Simulation summary

r²SCAN+rVV10 gives the reaction Hf(NEtMe)4 → Hf(NEtMe)3* + NEtMe* (Hf(NEtMe)4 = tetrakis(ethylmethylamido)hafnium) on bare TiC(100) (1.21 nm² cell) (remark: crowded by its periodic images) a dTS(Hf–N) of the bond cleaved in the reaction of 3.86 Å, a lower bound on the imaginary frequency along the reaction coordinate at the transition state of 89 cm-1 and a ZPE(TS) − ZPE(separated reactants) of 0.09 eV.